DFT results

- orthorhombic Sr2FeO3 (Immm), neutral V_Fe, periodic cell with 30 atoms: r2SCAN total magnetic moment per cell 14 μ_B, largest local spin magnetic moment μ_spin 3.355 μ_B
- La2ZnCrO6 (R-3), neutral La vacancy, 40-atom cell: PBEsol total magnetic moment per cell 5 μ_B, largest local spin magnetic moment μ_spin 1.266 μ_B
- trigonal CdHg4Zn3S8 (P3m1), neutral V_Hg (site 3 of 4), periodic cell with 48 atoms: PBEsol (remark: doubtful) total magnetic moment per cell 0.184 μ_B, largest local spin magnetic moment μ_spin 0.085 μ_B
- cubic CuGa5O8 (F-43m), S_O (next to 4 Ga), 1/16 substitution: HSE06 total magnetic moment per cell 0.000 μ_B, largest local spin magnetic moment μ_spin 0.000 μ_B
- orthorhombic Fe3O4 (Amm2), Bi_Fe (site 1 of 2), 1/18 substitution: HSE06 total magnetic moment per cell 5 μ_B, largest local spin magnetic moment μ_spin 4.106 μ_B
- trigonal Ge5C (P-3m1), neutral C_i, periodic cell with 36 atoms: PBEsol (remark: doubtful) total magnetic moment per cell 0.341 μ_B, largest local spin magnetic moment μ_spin 0.122 μ_B
- orthorhombic SrTa2O6 (Pnma), K_Sr, 1/4 substitution: LDA total magnetic moment per cell 0.996 μ_B, largest local spin magnetic moment μ_spin 0.394 μ_B
- monoclinic Gd2O3, As_O (site 3 of 5), 1/18 substitution: PBEsol+SOC (remark: doubtful) total magnetic moment per cell 82.46 μ_B, largest local spin magnetic moment μ_spin 6.744 μ_B, magnitude of the largest atomic orbital magnetic moment 0.046 μ_B